Calculated properties

Within rev-vdW-DF2//r2SCAN+rVV10, the reaction Ru(tmm)(CO)3 → Ru(tmm)(CO)2* + CO* (Ru(tmm)(CO)3 = tricarbonyl(trimethylenemethane)ruthenium) at a full inhibitor layer of 1-hexene (bound by BuCHCH2 → C6H11* + ½ H2; 4.4 per nm²) on clean ruthenium (0001) surface (supercell area of 1.57 nm²) (remark: not checked against measurements; the inhibitors move aside, over an unknown barrier) is found to have an E(adsorbed products) − E(separated reactants) of 0.18 eV.
The reaction [CH3S]* + HfCl4 → Cl* + [CH3S]HfCl3 at a full inhibitor layer of methanethiol (bound by MeSH + OH* → CH3S* + H2O; 3.3 per nm²) on amorphous HfO2 surface bearing 6.7 OH groups per nm² (supercell area of 1.19 nm²) was studied in rev-vdW-DF2//r2SCAN+rVV10 (remark: not checked against measurements; one patch of a glass that a learned potential made), where its energy of the separated products relative to the separated reactants equals 0.08 eV.
The reaction N-H* + MoO2Cl2 → N-MoO2Cl* + HCl at a full inhibitor layer of octylphosphonic acid (bound by OctPO3H2 + NH2* → PC8H18O3* + NH3; 4.3 per nm²), less one molecule per cell, on amorphous Si3N4 surface with 4.3 NH2 nm⁻² and 4.3 NH nm⁻² (supercell area of 1.16 nm²) was studied in HSE06-D3(BJ)//r2SCAN+rVV10 (remark: not checked against measurements; its edge-sharing tetrahedra may be unusually reactive; one patch of a glass that a learned potential made; the reference layer relaxed to a lower form; the slab has a lower form), where its E(adsorbed products) − E(separated reactants) equals 0.01 eV.
The reaction Si-H* + MoOCl4 → Si-Cl* + MoHOCl3 on NH2- and H-passivated Si(100)-(2×1) with one of each on every dimer and the NH2 groups lined up on a single side of the row (supercell area of 1.18 nm²) was studied in HSE06-D3(BJ)//r2SCAN+rVV10 (remark: not checked against measurements; its electronic state is in doubt), where its E(adsorbed products) − E(separated reactants) equals -1.05 eV and its energy required to desorb the gaseous product equals 0.51 eV.
The reaction O-[C3H9Si]* + LaCp3 → O-La(C5H5)2* + [C3H9Si]C5H5 (LaCp3 = tris(cyclopentadienyl)lanthanum) at a full inhibitor layer of (dimethylamino)trimethylsilane (bound by SiMe3(NMe2) + H* → SiC3H9* + C2H7N; 2.8 per nm²) on amorphous SiO2 surface bearing 4.1 OH groups per nm² (supercell area of 1.45 nm²) was studied in HSE06-D3(BJ)//r2SCAN+rVV10 (remark: not checked against measurements; one patch of a glass that a learned potential made; the slab has a lower form), where its E(adsorbed products) − E(separated reactants) equals 0.74 eV and its energy of the separated products relative to the separated reactants equals 0.54 eV.
The reaction Ru(tmm)(CO)3 → Ru(tmm)(CO)2* + CO* (Ru(tmm)(CO)3 = tricarbonyl(trimethylenemethane)ruthenium) at a full inhibitor layer of butanoic acid (bound by nPrCOOH → C4H7O2* + ½ H2; 5.6 per nm²), less one molecule per cell, on pristine (100) surface of TiN (supercell area of 1.78 nm²) was studied in r2SCAN+rVV10 (remark: not checked against measurements; its electronic state is in doubt), where its E(adsorbed products) − E(separated reactants) equals 0.57 eV.
Within r2SCAN+rVV10, the reaction Co(CO)3(NO) → Co(CO)2(NO)* + CO* at a full inhibitor layer of butanethiol (bound by BuSH → C4H9S* + ½ H2; 6.1 per nm²), less one molecule per cell, on clean copper (111) surface (supercell area of 1.48 nm²) (remark: not checked against measurements; the inhibitors move aside, over an unknown barrier) is found to have an E(adsorbed products) − E(separated reactants) of 0.36 eV.
Within rev-vdW-DF2//r2SCAN+rVV10, the reaction AlCl3 → AlCl3* (between the inhibitors) at a full inhibitor layer of butanethiol (bound by BuSH → C4H9S* + ½ H2; 6.1 per nm²), less one molecule per cell, on bare W(110) (1.48 nm² cell) (remark: not checked against measurements; the inhibitors move aside, over an unknown barrier; the reference layer relaxed to a lower form) is found to have an E(adsorbed products) − E(separated reactants) of -1.81 eV.